Calculated properties

| Compound | System | Method | Remark | Result |
|---|---|---|---|---|
| clean Cu(111) | reaction C5H7O2* + H2O → Hacac + OH* at a full inhibitor layer of acetylacetone (enol) (bound by Hacac → C5H7O2* + ½ H2; 2.7 per nm²), surface cell area 1.48 nm², p = 10 Pa | transition-state theory on optB88-vdW//r²SCAN+rVV10 | r2SCAN+rVV10 missed its lab check on layers' densities and losses; an upper limit; from a constrained structure, not a true saddle; includes a rearrangement of the surface; with estimated vibrations | Arrhenius activation energy of the reaction from the adsorbed state (250 °C) 0.69 eV; log10 of the rate constant of the reaction from the adsorbed state in s⁻¹ (250 °C) 9.1 |
| SiOCH model surface of methylated a-SiO2 (2.8 Si-CH3/nm², 1.4 OH/nm²) | reaction O-H* + SiH2(NEt2)2 → O-SiH2(NEt2)* + HNEt2 (SiH2(NEt2)2 = bis(diethylamino)silane) at a full inhibitor layer of (dimethylamino)trimethylsilane (bound by SiMe3(NMe2) + H* → SiC3H9* + C2H7N; 0.7 per nm²), surface cell area 1.45 nm², p = 10 Pa | transition-state theory on r²SCAN+rVV10 | not checked against measurements; a higher saddle may lie on the way; an unconfirmed saddle; one patch of a glass that a learned potential made; the slab may have a lower form; with estimated vibrations | Arrhenius activation energy of the reaction from the adsorbed state (250 °C) 1.10 eV; log10 of the prefactor of the reaction from the adsorbed state in s⁻¹ (250 °C) 11.4; log10 of the rate constant of the reaction from the adsorbed state in s⁻¹ (250 °C) 0.8; log10 of the reaction probability per collision (250 °C) -11.8 |
| clean Mo(110) | reaction MoO2Cl2 → MoO2Cl* + Cl* at a full inhibitor layer of pyrrole (bound by pyrrole → C4H4N* + ½ H2; 4.6 per nm²), less one molecule per cell,, surface cell area 1.54 nm², p = 10 Pa | transition-state theory on rev-vdW-DF2//r²SCAN+rVV10 | not checked against measurements; from a constrained structure, not a true saddle; the inhibitors move aside, over an unknown barrier; with estimated vibrations | Arrhenius activation energy of the reaction from the adsorbed state (400 °C) 2.12 eV; log10 of the rate constant of the reaction from the adsorbed state in s⁻¹ (400 °C) -2.7; log10 of the reverse rate constant in s⁻¹ (400 °C) 12.0; log10 of the forward rate per site in s⁻¹, ignoring the reverse reaction (400 °C) -2.7 |
| clean Ru(0001) | reaction Ru(EtCp)2 → C14H17Ru* + H* (by C-H scission; Ru(EtCp)2 = bis(ethylcyclopentadienyl)ruthenium) at a full inhibitor layer of CF3COOH (bound by CF3COOH → C2O2F3* + ½ H2; 6.3 per nm²), less one molecule per cell,, surface cell area 1.57 nm², p = 10 Pa | transition-state theory on optB88-vdW//r²SCAN+rVV10 | not checked against measurements; the inhibitors move aside, over an unknown barrier; with estimated vibrations | Arrhenius activation energy of the reaction from the adsorbed state (250 °C) 1.92 eV; log10 of the rate constant of the reaction from the adsorbed state in s⁻¹ (250 °C) -5.7; log10 of the reverse rate constant in s⁻¹ (250 °C) 7.5; log10 of the reaction probability per collision (250 °C) -13.4 |
| amorphous HfO2 with 6.7 OH per nm² | reaction [C6H6N]* + Hf(MeCp)2Me2 → Me* + [C6H6N]Hf(MeCp)2Me (Hf(MeCp)2Me2 = dimethylbis(methylcyclopentadienyl)hafnium) at a full inhibitor layer of aniline (bound by aniline + OH* → C6H6N* + H2O; 4.2 per nm²), less one molecule per cell,, 1.19 nm² cell, gas at 10 Pa | transition-state theory on HSE06-D3(BJ)//r²SCAN+rVV10 | not checked against measurements; from a constrained structure, not a true saddle; one patch of a glass that a learned potential made; with estimated vibrations | Arrhenius activation energy of the reaction from the adsorbed state (250 °C) 1.84 eV; log10 of the rate constant of the reaction from the adsorbed state in s⁻¹ (250 °C) -6.5; log10 of the reverse rate constant in s⁻¹ (250 °C) -2.4; log10 of the reaction probability per collision (250 °C) -17.2 |
| amorphous Si3N4 film surface with NH2 and NH site densities of 4.3 and 4.3 nm⁻², respectively | reaction [C5H7O2]* + Mo(CO)6 → [C5H7O2]Mo(CO)5* + CO at a full inhibitor layer of acetylacetone (enol) (bound by Hacac + NH2* → C5H7O2* + NH3; 3.4 per nm²), less one molecule per cell,, surface cell area 1.16 nm², p = 10 Pa | transition-state theory on HSE06-D3(BJ)//r²SCAN+rVV10 | not checked against measurements; an unconfirmed saddle; its edge-sharing tetrahedra may be unusually reactive; one patch of a glass that a learned potential made; the slab has a lower form; with estimated vibrations | Arrhenius activation energy of the reaction from the adsorbed state (250 °C) 1.34 eV; log10 of the rate constant of the reaction from the adsorbed state in s⁻¹ (250 °C) -0.4; log10 of the reverse rate constant in s⁻¹ (250 °C) 5.2; log10 of the reaction probability per collision (250 °C) -12.0 |
| clean W(110) | reaction Hf(NMe2)4 → C8H23HfN4* + H* (by C-H scission; Hf(NMe2)4 = tetrakis(dimethylamido)hafnium) at a full inhibitor layer of isopropanol (bound by iPrOH → C3H7O* + ½ H2; 4.0 per nm²), less one molecule per cell,, surface cell area 1.48 nm², p = 10 Pa | transition-state theory on optB88-vdW//r²SCAN+rVV10 | not checked against measurements; from a constrained structure, not a true saddle; with estimated vibrations | Arrhenius activation energy of the reaction from the adsorbed state (250 °C) 0.86 eV; log10 of the rate constant of the reaction from the adsorbed state in s⁻¹ (250 °C) 0.3; log10 of the reverse rate constant in s⁻¹ (250 °C) 4.2; log10 of the reaction probability per collision (250 °C) -11.6 |
| clean TiN(100) surface | reaction Mo(PhEt)2 → Mo(PhEt)* + PhEt* (Mo(PhEt)2 = bis(ethylbenzene)molybdenum) at a full inhibitor layer of acetic acid (bound by AcOH → C2H3O2* + ½ H2; 5.6 per nm²), less one molecule per cell,, surface cell area 1.78 nm², p = 10 Pa | transition-state theory on optB88-vdW//r²SCAN+rVV10 | not checked against measurements; a spectator ligand has slipped on or left its metal; from a constrained structure, not a true saddle; with estimated vibrations | Arrhenius activation energy of the reaction from the adsorbed state (250 °C) 2.72 eV; log10 of the rate constant of the reaction from the adsorbed state in s⁻¹ (250 °C) -13.4; log10 of the reverse rate constant in s⁻¹ (250 °C) -14.5; log10 of the reaction probability per collision (250 °C) -20.5 |